Within DFT (r2SCAN), a (100) slab of IrSn4 (~13 Å thick, outermost Sn replaced by Pb) is found to have a vacuum work function of 3.9 eV.
Within SevenNet-0 (machine-learned potential), a Ta atom occupying a Nb lattice site in orthorhombic Ti2NbB4 (Immm, #71) (1 in every 5 substituted) is found to have a substitution energy E_sub of -0.1 eV.
Hg substituting for Cd (site 2 of 3) in MgCd7S8 (P3m1) (1 in 14) was studied in DFT (r2SCAN), where its a equals 8.298 Å, its lattice parameter c equals 6.743 Å, its average distance from the impurity site to the 4 nearest atoms equals 2.568 Å and its change in average atomic volume equals 0.180 %.
A Ga atom occupying a Si lattice site in tetragonal BeSiSb2 (I-42d, #122) (1 in every 8 substituted) was studied in DFT-PBEsol, where its substitution energy E_sub equals -0.3 eV.